Within PET-OMat-S (machine-learned potential), Sn2ZnBeSb3P (#1) (remark: without LO-TO splitting) is found to have a highest optical phonon frequency at Γ of 515 1/cm.
Within r²SCAN, RhPtB2 (#119) (pressure: 4.5 GPa) is found to have an atomic volume of 13 Å^3/atom.